We ran optB88-vdW//r2SCAN+rVV10 on AsH3 adsorbed on pristine Ge(100) with tilted dimers in a p(2×2) arrangement (1.28 nm² cell) (remark: not checked against measurements) and found that its energy of molecular adsorption, with negative values meaning bound is -0.65 eV.
When Mo(CO)₆ on the (0001) face of β-Si₃N₄ with surface densities of 6.0 nm⁻² F and 6.0 nm⁻² NH (coverage 0.67 per nm², intact) is calculated with RPA@PBEsol//r2SCAN+rVV10 (remark: not checked against measurements), the electronic adsorption energy ΔE_ads, exothermic negative is -0.42 eV.